Relaxed structures from a DFT study of interstitial B in Al8SbAs7 (F-43m)

They can include metastable forms and reference structures, such as a clean host or a free molecule. Learned potentials proposed many of the starting structures, and made any amorphous part.

A periodic cell (Al64As56BSb8, atomic moments summing to 0.5 μB), relaxed in r2SCAN:
129
Lattice="-11.485 0 11.485 0 11.485 11.485 -11.485 11.485 0" pbc="T T T"
As -2.893 2.88 0.037
Sb -5.752 5.738 0.041
As -0.04 2.847 2.876
As -8.586 5.737 2.855
As -11.47 8.612 2.866
As -8.614 11.494 2.883
As -5.614 2.986 2.997
Al -12.897 12.763 4.229
Al -7.173 7.174 4.297
Al -10.032 10.031 4.314
Al -3.672 4.827 5.017
As -8.593 2.872 5.732
Sb -11.48 5.747 5.747
As -8.592 8.61 5.742
As -11.466 11.441 5.744
As -14.39 14.053 5.662
As -5.789 5.789 5.786
Sb -0.1 5.84 5.829
As -8.651 14.389 5.764
B -2.362 5.682 6.56
Al -4.29 7.235 7.095
Al -12.97 15.313 7.13
Al -7.19 4.32 7.169
Al -9.98 7.237 7.238
Al -12.913 10.027 7.178
Al -7.224 9.997 7.24
Al -10.036 12.88 7.172
Al -15.792 12.852 7.253
As -8.607 0.026 8.614
As -11.477 2.889 8.622
As -5.743 2.859 8.576
As -8.609 5.745 8.627
As -14.357 5.76 8.628
As -2.831 5.842 8.603
As -17.228 8.614 8.629
As -11.483 8.604 8.623
As -5.704 8.649 8.607
As -14.356 11.436 8.636
As -8.604 11.482 8.621
As -5.75 14.376 8.633
As -8.601 17.234 8.64
As -11.417 14.321 8.668
Al -15.723 15.706 9.935
Al -7.211 7.262 9.965
Al -9.984 9.983 9.996
Al -12.987 12.953 9.999
Al -10.059 4.33 10.062
Al -12.917 7.18 10.071
Al -15.798 10.033 10.084
Al -4.319 10.089 10.062
Al -18.652 12.93 10.054
Al -7.172 12.918 10.066
Al -10.017 15.818 10.095
Al -12.859 18.723 10.069
Sb -11.493 0.023 11.497
As -8.614 2.885 11.48
As -11.494 5.744 11.505
Sb -5.724 5.74 11.45
As -20.099 8.638 11.502
As -14.361 8.601 11.514
As -8.598 8.606 11.489
As -2.88 8.612 11.462
As -17.225 11.5 11.487
Sb -11.472 11.491 11.488
As -5.738 11.506 11.502
As -14.344 14.376 11.469
As -8.593 14.365 11.496
As -11.475 17.247 11.489
Al -12.937 4.318 12.937
Al -10.06 7.193 12.914
Al -18.655 10.072 12.927
Al -7.175 10.067 12.913
Al -15.804 12.952 12.903
Al -12.909 15.813 12.917
Al -10.029 18.658 12.93
Al -15.744 7.232 13.024
Al -12.985 10.018 12.975
Al -21.468 12.99 12.985
Al -9.979 12.99 12.984
Al -4.391 12.98 12.982
Al -18.74 15.757 12.985
Al -15.734 18.72 12.97
Al -12.977 21.451 12.957
Al -7.164 15.653 13.05
As -5.765 8.595 14.347
As -11.43 8.693 14.341
As -2.907 11.431 14.294
As -14.35 11.546 14.336
As -8.674 5.748 14.399
As -14.3 5.793 14.394
As -17.232 8.643 14.373
As -8.589 11.507 14.358
As -17.229 14.388 14.356
As -11.478 14.381 14.354
As -14.353 17.236 14.355
Al -12.968 7.375 15.686
Al -15.756 10.084 15.71
Al -18.744 13.024 15.732
Al -7.171 13.051 15.66
Al -9.968 15.753 15.737
Al -12.968 18.726 15.737
Al -15.744 21.454 15.73
Al -10.025 10.107 15.799
Al -12.907 12.953 15.794
Al -21.574 15.718 15.766
Al -15.794 15.815 15.802
Al -18.676 18.658 15.806
As -8.651 8.597 17.229
As -14.353 8.742 17.198
Sb -5.81 11.439 17.193
Sb -17.255 11.538 17.236
As -11.469 11.529 17.225
As -14.354 14.377 17.228
As -17.235 17.237 17.237
As -14.361 20.09 17.235
Al -12.921 10.135 18.657
Al -15.738 13.01 18.73
Al -10.038 12.952 18.657
Al -18.658 15.806 18.673
Al -12.978 15.752 18.733
Al -15.798 18.663 18.673
Al -18.748 21.453 18.733
Al -21.473 18.755 18.802
As -11.491 8.689 20.104
As -14.361 11.525 20.119
Al -12.985 13.02 21.499
Al -15.733 15.755 21.502
Al -18.708 18.732 21.515
Al -21.462 21.52 21.495

A periodic cell (Al32As28BSb4, atomic moments summing to 0.5 μB), relaxed in r2SCAN with forces of up to 0.11 eV/Å left:
65
Lattice="0 11.485 0 -11.485 0 0 0 0 11.485" pbc="T T T"
As -8.642 2.877 0.003
Sb -5.721 5.775 0.028
As -8.626 8.63 0.017
As -2.889 8.632 0.004
Sb -0.108 11.377 0.155
Al -4.397 1.576 1.353
Al -1.423 4.226 1.362
Al -10.095 7.178 1.434
Al -7.172 10.058 1.431
Al -10.016 1.463 1.489
Al -7.285 4.302 1.48
Al -4.179 7.26 1.56
Al -1.775 9.952 1.758
As -2.943 0.328 2.836
As -2.931 5.52 2.79
As -11.453 2.903 2.866
As -5.835 2.898 2.857
As -8.633 5.806 2.883
As -5.732 8.637 2.858
As -8.614 11.47 2.873
As -0.001 8.622 3.019
B -2.177 8.77 3.604
Al -4.065 10.011 4.027
Al -1.499 6.862 4.164
Al -7.214 1.443 4.267
Al -1.423 1.531 4.326
Al -4.368 4.236 4.317
Al -9.95 4.254 4.252
Al -7.167 7.226 4.304
Al -10.012 10.088 4.384
As -11.467 0.069 5.737
As -8.578 2.869 5.745
As -5.738 5.764 5.708
As -2.716 8.694 5.701
Sb -5.644 11.423 5.683
As -2.878 2.901 5.778
Sb -11.43 5.699 5.823
As -8.58 8.644 5.776
Al -4.294 7.193 7.112
Al -10.038 1.473 7.19
Al -4.252 1.475 7.232
Al -7.164 4.329 7.168
Al -7.199 10.049 7.242
Al -1.35 10.124 7.21
Al -1.504 4.241 7.294
Al -9.964 7.285 7.266
As -8.623 0.028 8.629
As -5.743 2.888 8.594
As -8.605 5.747 8.618
As -2.862 5.812 8.592
As -5.718 8.628 8.592
As -11.463 8.651 8.637
As -2.864 11.474 8.617
As -0.001 2.854 8.656
Al -1.473 1.424 10.035
Al -7.187 1.466 10.046
Al -4.266 4.309 9.95
Al -7.22 7.239 10.002
Al -10.057 4.322 10.058
Al -1.439 7.226 10.06
Al -10.016 10.046 10.054
Al -4.313 10.057 10.056
As -2.884 2.888 11.387
As -5.76 0.021 11.466
As -0.027 5.758 11.477

A periodic cell (Al64As56BSb8, atomic moments summing to 0.5 μB), relaxed in r2SCAN:
129
Lattice="-11.485 0 11.485 0 11.485 11.485 -11.485 11.485 0" pbc="T T T"
Sb -5.725 5.719 0.025
As -2.944 5.499 2.791
As -8.601 5.745 2.854
As -8.604 11.456 2.872
As -11.484 14.304 2.874
Al -4.357 4.182 4.307
Al -7.17 7.179 4.288
Al -10.051 10.031 4.305
Al -12.918 12.87 4.313
As -5.739 5.712 5.694
As -8.61 8.596 5.732
As -11.485 11.451 5.747
As -14.357 14.304 5.747
As -8.595 14.301 5.754
Sb -11.434 17.149 5.808
Al -4.298 7.135 7.105
Al -7.174 4.306 7.161
Al -9.995 7.236 7.237
Al -12.928 10.029 7.18
Al -7.216 9.996 7.197
Al -10.051 12.879 7.184
Al -15.735 12.947 7.257
Al -12.984 15.661 7.266
As -8.62 0.013 8.608
As -5.752 2.87 8.602
As -14.373 5.747 8.633
As -8.62 5.724 8.605
As -2.854 5.759 8.572
As -17.229 8.599 8.638
As -11.497 8.599 8.623
As -5.72 8.591 8.564
As -8.622 11.445 8.622
As -14.358 11.453 8.63
As -2.878 11.452 8.591
As -11.481 14.293 8.647
As -5.755 14.315 8.601
As -8.614 17.188 8.621
Al -15.738 15.762 9.945
Al -7.245 7.232 9.974
Al -10.048 10.002 10.033
Al -4.309 10.021 10.033
Al -18.667 12.921 10.047
Al -12.971 12.913 10.047
Al -7.189 12.888 10.046
Al -12.909 18.655 10.045
Al -10.063 4.305 10.052
Al -12.939 7.182 10.064
Al -15.806 10.045 10.07
Al -10.06 15.764 10.059
As -2.894 14.279 11.443
As -14.354 14.408 11.432
As -8.625 2.871 11.478
As -11.529 5.711 11.487
Sb -5.755 5.738 11.474
As -20.08 8.6 11.484
As -14.383 8.6 11.492
As -8.655 8.589 11.498
As -5.763 11.434 11.466
As -17.234 11.507 11.482
As -8.635 14.312 11.481
As -11.483 17.222 11.474
As -14.357 20.079 11.473
Sb -11.483 22.954 11.483
Sb -11.6 11.359 11.615
Al -15.869 13.072 12.847
Al -12.917 4.179 12.864
Al -10.11 7.134 12.922
Al -18.65 10.047 12.907
Al -7.196 10.019 12.918
Al -4.329 12.862 12.897
Al -12.921 15.801 12.907
Al -10.046 18.651 12.903
Al -15.694 7.222 13.028
Al -10.039 12.928 12.96
Al -21.459 12.95 12.978
Al -7.248 15.701 12.964
Al -18.768 15.763 12.978
Al -15.741 18.708 12.974
Al -12.978 21.454 12.974
Al -13.244 9.937 13.216
As -17.229 8.608 14.338
As -14.423 11.785 14.301
As -5.781 14.279 14.335
As -11.469 14.381 14.338
As -11.479 20.077 14.349
As -8.656 5.757 14.377
As -8.637 11.448 14.35
As -17.285 14.406 14.364
As -14.364 17.217 14.353
As -17.24 20.081 14.359
As -14.365 22.945 14.35
As -11.493 8.627 14.481
B -13.671 8.759 15.08
Al -15.551 9.979 15.499
Al -13.006 6.853 15.659
Al -18.685 12.926 15.744
Al -7.265 12.933 15.734
Al -21.457 15.669 15.734
Al -9.981 15.749 15.719
Al -12.983 18.708 15.732
Al -15.739 21.453 15.739
Al -12.923 13.013 15.793
Al -15.809 15.801 15.796
Al -18.668 18.654 15.805
Al -10.027 10.075 15.867
Sb -17.134 11.378 17.141
As -14.23 8.648 17.198
As -11.491 11.539 17.212
As -14.377 14.382 17.25
As -8.612 14.359 17.215
As -17.241 17.222 17.234
Sb -11.486 17.221 17.23
As -14.366 20.073 17.237
Sb -17.232 22.952 17.233
As -20.085 20.095 17.253
Al -12.845 10.09 18.679
Al -15.755 12.938 18.685
Al -10.049 12.939 18.656
Al -12.994 15.749 18.736
Al -18.66 15.768 18.658
Al -21.453 18.725 18.749
Al -15.811 18.651 18.672
Al -18.711 21.47 18.751
As -11.49 14.358 20.095
As -22.952 20.101 20.11
Al -12.976 12.938 21.444
Al -15.754 15.705 21.468
Al -18.71 18.679 21.491
Al -21.451 21.472 21.485

A periodic cell (Al32As28BSb4, atomic moments summing to 0.5 μB), relaxed in r2SCAN with forces of up to 0.15 eV/Å left:
65
Lattice="0 11.485 0 -11.485 0 0 0 0 11.485" pbc="T T T"
As -11.46 5.726 0.003
Sb -5.724 5.731 0.013
As -5.703 11.482 0.028
As -2.904 2.899 0.067
As -8.553 8.544 0.087
Al -9.956 1.471 1.398
Al -4.306 1.418 1.476
Al -7.216 4.232 1.503
Al -1.415 4.316 1.45
Al -10.048 7.11 1.475
Al -4.234 7.218 1.504
Al -1.476 9.931 1.469
Al -7.126 10.056 1.464
As -11.444 2.847 2.823
As -8.619 11.481 2.833
As -2.809 11.473 2.84
As -5.746 2.854 2.897
As -8.593 5.704 2.902
As -2.846 5.746 2.893
As -11.464 8.584 2.864
As -5.704 8.605 2.886
Al -4.178 9.975 4.247
Al -1.394 1.43 4.276
Al -7.316 1.537 4.29
Al -9.924 4.16 4.315
Al -4.304 4.307 4.307
Al -7.137 7.149 4.305
Al -1.484 7.245 4.292
Al -10.038 10.039 4.274
Sb -5.702 0.026 5.647
As -2.826 2.878 5.708
Sb -11.436 5.751 5.747
As -8.56 8.639 5.705
As -0.019 11.427 5.664
As -5.733 5.719 5.752
As -2.836 8.629 5.804
As -8.728 2.724 5.888
Al -7.232 4.263 7.12
Al -4.287 1.545 7.178
Al -1.442 4.23 7.223
Al -4.278 7.142 7.169
Al -9.913 7.266 7.206
Al -7.089 9.96 7.164
Al -1.42 10.183 7.247
Al -10.472 0.809 7.716
As -2.981 0.06 8.606
As -5.707 2.943 8.586
As -8.602 5.749 8.607
As -2.811 5.739 8.602
As -5.694 8.574 8.612
As -8.315 11.481 8.609
As -0.019 2.849 8.669
As -11.466 8.64 8.654
B -11.471 10.784 9.05
Al -1.599 1.546 9.994
Al -10.039 4.304 10.036
Al -4.213 4.279 9.993
Al -7.2 7.209 9.99
Al -9.634 9.987 9.968
Al -7.034 1.484 10.065
Al -1.426 7.158 10.091
Al -4.319 10.052 10.05
As -8.57 2.872 11.439
Sb -0.042 11.417 11.352
As -2.879 8.598 11.468

A periodic cell (Al64As56BSb8, atomic moments summing to 0.5 μB), relaxed in r2SCAN with forces of up to 0.12 eV/Å left:
129
Lattice="-11.485 0 11.485 0 11.485 11.485 -11.485 11.485 0" pbc="T T T"
As -2.861 2.876 0.016
Sb -11.486 11.488 0.007
As -2.892 5.733 2.866
As -5.758 8.621 2.865
As -14.348 11.488 2.89
As -8.609 11.502 2.891
Al -4.328 4.306 4.305
Al -7.175 7.175 4.3
Al -10.055 10.061 4.288
Al -12.917 12.939 4.302
As -2.899 2.864 5.734
As -5.751 5.746 5.738
As -2.866 8.599 5.74
As -8.581 8.656 5.723
As -11.525 11.453 5.676
Sb -11.479 17.194 5.733
Sb -11.472 5.778 5.755
As -14.351 8.648 5.822
As -8.729 14.22 5.894
Al -7.205 4.334 7.163
Al -4.289 7.15 7.171
Al -9.938 7.292 7.222
Al -7.102 9.974 7.178
Al -15.838 13.021 7.204
Al -12.979 15.701 7.225
Al -12.929 10.195 7.253
Al -10.511 12.288 7.738
As -11.474 2.878 8.616
As -5.801 2.908 8.62
As -14.342 5.768 8.609
As -8.624 5.767 8.622
As -5.693 8.592 8.618
As -0.013 8.605 8.611
As -14.512 11.537 8.619
As -8.335 11.511 8.604
As -14.346 17.206 8.61
As -8.622 17.197 8.593
As -11.509 8.624 8.677
As -11.539 14.333 8.668
B -11.477 10.756 9.062
Al -7.21 7.234 9.992
Al -9.649 10.018 9.969
Al -15.881 10.062 10.049
Al -13.121 13.029 9.992
Al -15.758 15.747 9.992
Al -10.061 15.783 10.032
Al -10.058 4.32 10.059
Al -12.959 7.163 10.111
Al -4.281 10.052 10.056
Al -18.691 12.93 10.06
Al -7.031 12.977 10.062
Al -12.919 18.648 10.051
Sb -11.566 11.413 11.369
As -8.584 14.353 11.431
As -8.629 2.885 11.495
As -11.492 5.74 11.501
As -14.422 8.614 11.468
As -17.269 11.497 11.5
As -5.699 11.481 11.504
As -14.427 14.381 11.543
Sb -17.229 17.236 11.509
As -11.486 17.212 11.475
Sb -5.759 17.217 11.465
As -14.341 20.095 11.486
As -8.629 20.094 11.493
As -8.579 8.564 11.564
Al -12.911 4.303 12.939
Al -18.69 10.063 12.928
Al -7.131 10.058 12.941
Al -15.845 12.922 12.946
Al -4.286 12.911 12.933
Al -9.975 12.962 12.874
Al -12.935 15.812 12.917
Al -10.072 18.654 12.908
Al -10.063 7.129 12.963
Al -15.771 7.22 12.98
Al -13.006 9.925 12.965
Al -21.487 12.983 12.998
Al -18.724 15.735 13
Al -7.243 15.729 12.972
Al -15.719 18.727 12.992
Al -12.973 21.478 12.99
As -14.333 11.489 14.316
As -8.651 11.471 14.309
As -11.489 14.323 14.295
As -5.747 14.348 14.343
As -8.62 17.235 14.343
As -11.489 8.598 14.358
As -22.958 14.378 14.381
As -17.247 14.356 14.393
As -20.102 17.211 14.394
As -14.346 17.238 14.385
As -17.211 20.097 14.382
As -11.481 20.089 14.36
Al -12.982 7.205 15.739
Al -15.703 9.983 15.704
Al -7.279 12.986 15.697
Al -10.005 15.732 15.707
Al -10.061 10.045 15.791
Al -12.91 12.912 15.779
Al -18.789 13.048 15.809
Al -21.396 15.656 15.819
Al -15.805 15.807 15.801
Al -18.653 18.65 15.805
Al -12.998 18.763 15.773
Al -15.716 21.476 15.768
As -8.631 8.603 17.218
Sb -17.171 11.522 17.164
As -11.488 11.482 17.219
Sb -5.798 11.485 17.194
As -14.327 14.375 17.207
As -8.635 14.364 17.22
As -17.237 17.22 17.243
Al -18.717 15.736 18.589
Al -12.916 10.044 18.654
Al -10.06 12.916 18.655
Al -15.701 12.988 18.709
Al -12.962 15.748 18.724
Al -21.494 18.701 18.72
Al -15.813 18.665 18.658
Al -18.75 21.475 18.715
As -14.339 11.482 20.094
As -8.631 11.491 20.102
As -17.177 14.408 20.061
As -17.265 20.086 20.094
Al -12.973 12.983 21.481
Al -15.703 15.748 21.474
Al -18.759 18.704 21.467
Al -21.49 21.47 21.478

A periodic cell (Al32As28BSb4, charge -1), relaxed in r2SCAN with forces of up to 0.17 eV/Å left:
65
Lattice="0 11.485 0 -11.485 0 0 0 0 11.485" pbc="T T T"
As -8.633 2.889 0.001
Sb -5.7 5.817 0.044
As -8.631 8.616 0.024
As -2.864 8.646 0.04
Sb -0.128 11.372 0.183
Al -1.402 4.164 1.317
Al -4.411 1.595 1.353
Al -7.163 10.041 1.438
Al -10 1.452 1.479
Al -7.274 4.324 1.474
Al -10.113 7.174 1.474
Al -4.098 7.261 1.637
Al -1.784 9.952 1.869
As -2.963 5.352 2.719
As -2.958 0.383 2.837
As -11.431 2.894 2.859
As -5.87 2.893 2.858
As -8.616 5.809 2.89
As -5.699 8.647 2.875
As -8.606 11.463 2.871
As -11.471 8.604 3.023
B -2.181 8.692 3.609
Al -1.609 6.796 4.027
Al -3.984 10.016 4.032
Al -7.237 1.446 4.273
Al -1.422 1.546 4.327
Al -4.388 4.196 4.325
Al -9.961 4.276 4.254
Al -7.146 7.235 4.308
Al -10.022 10.077 4.355
As -11.47 0.065 5.73
As -8.588 2.888 5.749
As -5.71 5.774 5.714
As -2.707 8.747 5.723
Sb -5.65 11.428 5.665
As -2.879 2.898 5.801
Sb -0.009 5.738 5.761
As -8.578 8.652 5.771
Al -4.231 7.229 7.089
Al -10.041 1.47 7.183
Al -4.271 1.472 7.24
Al -7.161 4.346 7.161
Al -10 7.293 7.232
Al -7.189 10.054 7.242
Al -1.382 10.148 7.216
Al -1.494 4.258 7.293
As -8.627 0.026 8.633
As -2.878 0.001 8.635
As -5.753 2.902 8.601
As -8.621 5.763 8.595
As -2.852 5.822 8.607
As -5.707 8.625 8.589
As -11.465 8.669 8.638
As -11.484 2.854 8.653
Al -1.469 1.414 10.032
Al -7.19 1.466 10.047
Al -10.052 4.325 10.047
Al -4.27 4.33 9.954
Al -7.221 7.242 9.995
Al -1.431 7.239 10.075
Al -10.023 10.049 10.076
Al -4.306 10.045 10.072
As -2.894 2.869 11.353
As -5.764 0.017 11.469
As -0.017 5.749 11.476

A periodic cell (Al64As56BSb8, charge -1), relaxed in r2SCAN:
129
Lattice="-11.485 0 11.485 0 11.485 11.485 -11.485 11.485 0" pbc="T T T"
As -2.997 5.312 2.719
As -8.586 5.765 2.855
As -8.587 11.452 2.872
As -11.47 14.289 2.867
Al -4.384 4.13 4.318
Al -7.149 7.2 4.291
Al -10.043 10.034 4.303
Al -12.915 12.87 4.31
As -8.608 2.89 5.731
As -5.718 5.721 5.689
Sb -0.03 5.712 5.736
Sb -11.487 5.75 5.742
As -8.601 8.61 5.74
As -11.483 11.45 5.747
As -8.611 14.318 5.747
As -14.358 14.284 5.758
Al -4.244 7.165 7.071
Al -7.161 4.322 7.155
Al -9.992 7.248 7.239
Al -12.925 10.033 7.19
Al -7.197 10.022 7.194
Al -10.054 12.889 7.183
Al -12.98 15.678 7.25
Al -15.734 12.933 7.269
As -5.713 8.59 8.548
As -8.625 0.024 8.603
As -11.489 2.886 8.606
As -5.749 2.875 8.6
As -8.613 5.734 8.602
As -14.375 5.765 8.644
As -2.852 5.764 8.573
As -17.229 8.609 8.645
As -11.488 8.613 8.634
As -14.354 11.449 8.649
As -8.622 11.458 8.621
As -2.891 11.474 8.587
As -11.487 14.306 8.639
As -5.765 14.345 8.602
As -8.642 17.216 8.596
Al -15.737 15.777 9.941
Al -7.245 7.255 9.97
Al -4.317 10.031 10.018
Al -18.665 12.925 10.045
Al -7.192 12.906 10.043
Al -10.065 15.781 10.048
Al -12.911 18.668 10.037
Al -10.061 4.317 10.051
Al -12.935 7.197 10.081
Al -15.794 10.034 10.098
Al -10.053 10.03 10.054
Al -12.96 12.921 10.057
As -2.905 14.261 11.408
As -14.357 14.426 11.424
As -8.624 2.876 11.477
As -11.526 5.711 11.494
Sb -5.763 5.749 11.468
Sb -17.179 5.781 11.543
As -20.076 8.612 11.483
As -14.348 8.62 11.528
As -8.667 8.589 11.501
As -2.878 8.609 11.467
As -5.771 11.436 11.457
As -17.231 11.515 11.486
As -8.637 14.336 11.474
As -11.483 17.239 11.474
Sb -11.627 11.359 11.64
Al -12.902 4.117 12.819
Al -15.87 13.098 12.844
Al -18.623 10.036 12.918
Al -7.21 10.03 12.91
Al -10.046 12.942 12.944
Al -4.338 12.866 12.887
Al -7.237 15.728 12.947
Al -12.922 15.814 12.903
Al -10.039 18.664 12.904
Al -10.14 7.161 12.96
Al -21.445 12.938 12.976
Al -18.774 15.778 12.979
Al -15.749 18.72 12.967
Al -12.981 21.467 12.965
Al -15.594 7.239 13.12
Al -13.256 9.939 13.328
As -8.641 11.468 14.341
As -2.885 11.469 14.345
As -14.426 11.846 14.299
As -5.807 14.268 14.325
As -11.461 14.405 14.336
As -14.371 17.229 14.348
As -11.483 20.091 14.343
As -8.66 5.765 14.375
As -17.188 8.626 14.366
As -5.764 8.607 14.351
As -17.292 14.424 14.357
As -11.48 8.634 14.492
B -13.698 8.653 15.071
Al -13.127 6.776 15.499
Al -15.462 9.999 15.508
Al -18.684 12.941 15.749
Al -7.28 12.937 15.727
Al -21.481 15.694 15.739
Al -9.972 15.769 15.716
Al -12.987 18.721 15.727
Al -15.749 21.464 15.733
Al -10.045 10.089 15.832
Al -12.923 13.041 15.794
Al -15.817 15.814 15.796
Al -18.677 18.664 15.803
Sb -17.124 11.393 17.121
As -8.613 8.628 17.24
As -14.23 8.683 17.211
Sb -5.757 11.473 17.233
As -11.498 11.554 17.203
As -17.244 17.238 17.238
As -14.368 20.09 17.232
As -14.381 14.407 17.255
Al -10.056 12.951 18.644
Al -12.884 10.114 18.658
Al -15.773 12.958 18.681
Al -18.677 15.784 18.653
Al -12.998 15.769 18.743
Al -21.502 18.737 18.703
Al -15.81 18.665 18.676
Al -18.72 21.468 18.75
As -11.486 8.638 20.094
Al -12.982 12.94 21.422
Al -15.77 15.734 21.482
Al -18.714 18.677 21.489
Al -21.455 21.472 21.476
Sb -11.486 11.479 22.956

A periodic cell (Al32As28BSb4, atomic moments summing to 0.5 μB), relaxed in r2SCAN with forces of up to 0.21 eV/Å left:
65
Lattice="0 11.485 0 -11.485 0 0 0 0 11.485" pbc="T T T"
As -5.777 0.029 0.004
As -2.834 2.84 0.004
Sb -5.651 5.638 0.043
As -8.623 8.648 0.308
Al -4.31 1.437 1.435
Al -10.041 1.469 1.376
Al -1.427 4.312 1.425
Al -1.468 10.053 1.381
Al -7.249 4.203 1.501
Al -10.126 7.16 1.538
Al -4.207 7.246 1.485
Al -7.152 10.142 1.553
As -2.861 0.001 2.837
As -0.001 2.852 2.826
As -8.636 0.109 2.877
As -5.745 2.848 2.895
As -8.619 5.707 2.859
As -2.848 5.745 2.876
As -5.702 8.622 2.854
As -0.097 8.642 2.862
Al -9.988 4.208 4.232
Al -7.17 7.172 4.225
Al -10.134 10.129 4.198
Al -1.444 1.44 4.28
Al -7.225 1.483 4.321
Al -4.303 4.309 4.283
Al -1.493 7.23 4.295
Al -4.228 9.996 4.251
As -8.679 8.645 5.48
As -0.024 0.027 5.739
As -2.886 2.864 5.716
Sb -11.426 5.736 5.74
As -5.741 5.761 5.686
As -8.609 2.889 5.779
As -2.881 8.616 5.776
Sb -5.792 11.374 5.793
Al -7.12 4.333 7.138
Al -10.071 1.45 7.182
Al -4.274 1.46 7.198
Al -1.485 4.249 7.196
Al -4.317 7.129 7.155
Al -9.93 7.379 7.152
Al -7.446 9.848 7.22
Al -1.448 10.073 7.182
As -8.599 0.043 8.575
As -2.896 0.004 8.618
As -11.479 2.908 8.611
As -5.735 2.875 8.583
As -2.862 5.733 8.586
As -8.502 5.881 8.568
B -8.044 8.057 8.569
As -5.82 8.504 8.63
As -0.026 8.595 8.559
Al -9.558 9.567 9.698
Al -4.189 4.194 9.947
Al -1.418 1.427 10.034
Al -7.182 1.454 10.019
Al -10.061 4.392 10.044
Al -1.443 7.188 10.014
Al -4.37 10.075 10.064
Al -7.233 7.285 10.399
Sb -11.298 11.305 11.292
As -8.62 2.911 11.423
As -2.894 8.627 11.426
As -0.014 5.787 11.483

A periodic cell (Al64As56BSb8, atomic moments summing to 0.5 μB), relaxed in r2SCAN:
129
Lattice="-11.485 0 11.485 0 11.485 11.485 -11.485 11.485 0" pbc="T T T"
Sb -5.655 5.645 0.049
As -8.643 8.646 0.31
As -8.611 5.723 2.907
As -2.849 5.725 2.885
As -11.543 8.642 2.929
As -5.723 8.61 2.906
As -8.645 11.544 2.929
Al -4.31 4.303 4.311
Al -7.172 7.171 4.328
Al -10.069 10.069 4.333
Al -12.922 12.915 4.291
As -2.877 2.855 5.73
As -5.739 5.735 5.744
As -8.62 8.62 5.736
As -11.503 11.504 5.76
Al -7.18 4.303 7.166
Al -9.998 7.234 7.224
Al -4.305 7.176 7.166
Al -7.235 9.999 7.223
Al -12.938 10.057 7.178
Al -15.773 12.948 7.198
Al -10.057 12.941 7.178
Al -12.974 15.752 7.199
As -8.601 0.04 8.573
As -5.746 2.864 8.594
As -8.62 5.737 8.597
As -2.866 5.745 8.596
As -11.499 8.615 8.599
As -5.738 8.618 8.596
As -0.034 8.596 8.566
As -14.401 11.471 8.612
As -8.618 11.498 8.598
As -11.47 14.408 8.611
Al -10.061 4.301 10.027
Al -12.927 7.172 10.03
Al -7.237 7.237 9.969
Al -9.997 9.995 9.972
Al -4.303 10.06 10.026
Al -18.671 12.926 10.027
Al -7.173 12.928 10.026
Al -12.992 12.996 9.974
Al -15.739 15.736 9.96
Al -12.925 18.672 10.026
Al -15.871 10.069 10.072
Al -10.062 15.882 10.068
As -14.405 8.603 11.436
As -8.603 14.406 11.434
As -8.639 2.851 11.453
As -11.501 5.734 11.455
Sb -5.744 5.74 11.46
As -8.618 8.615 11.464
As -2.856 8.634 11.454
As -17.279 11.494 11.506
Sb -11.498 11.494 11.458
As -5.737 11.501 11.454
As -2.826 14.305 11.482
As -14.368 14.369 11.475
As -11.493 17.279 11.505
Al -12.911 4.297 12.908
Al -10.072 7.175 12.874
Al -13.025 9.997 12.924
Al -7.176 10.068 12.874
Al -21.527 12.907 12.9
Al -15.804 12.924 12.904
Al -4.299 12.905 12.912
Al -9.999 13.022 12.921
Al -18.738 15.716 12.928
Al -12.923 15.804 12.904
Al -15.722 18.734 12.929
Al -12.913 21.522 12.904
Al -15.71 7.237 13.01
Al -7.24 15.702 13.019
Al -18.646 10.119 13.06
Al -10.116 18.647 13.058
As -11.485 2.837 14.319
As -8.629 5.729 14.292
As -11.531 8.615 14.281
As -5.736 8.624 14.295
As -14.366 11.493 14.335
As -8.617 11.527 14.281
As -17.238 14.363 14.332
As -11.493 14.365 14.334
As -14.361 17.239 14.332
As -14.331 22.961 14.325
As -5.731 14.318 14.377
Al -10.118 10.115 15.645
Al -12.949 7.231 15.739
Al -15.705 9.99 15.746
Al -21.486 15.728 15.691
Al -9.988 15.703 15.747
Al -18.671 18.664 15.682
Al -15.741 21.483 15.702
Al -12.924 12.924 15.769
Al -7.229 12.929 15.753
Al -18.723 13.021 15.76
Al -15.795 15.797 15.75
Al -13.02 18.722 15.763
As -8.674 8.655 16.968
As -17.241 17.246 17.149
As -14.335 8.608 17.233
Sb -17.22 11.492 17.216
As -11.492 11.491 17.188
As -8.608 14.331 17.232
As -20.109 14.4 17.247
As -14.364 14.364 17.192
Sb -22.909 17.238 17.232
Sb -11.491 17.217 17.217
As -14.398 20.108 17.249
Sb -17.27 22.868 17.259
Al -12.915 10.072 18.645
Al -10.072 12.914 18.645
Al -18.612 15.827 18.62
Al -15.818 18.612 18.626
Al -21.408 18.875 18.648
Al -15.716 12.98 18.707
Al -12.977 15.712 18.709
Al -18.914 21.356 18.69
As -14.34 11.494 20.093
As -11.494 14.336 20.094
As -17.226 14.365 20.072
As -14.36 17.222 20.074
As -20.01 17.343 20.066
B -19.555 19.563 20.067
As -17.313 20.005 20.091
Al -21.087 21.089 21.212
Al -15.674 15.674 21.444
Al -12.887 12.884 21.522
Al -18.746 18.76 21.87
Sb -22.766 22.76 22.788
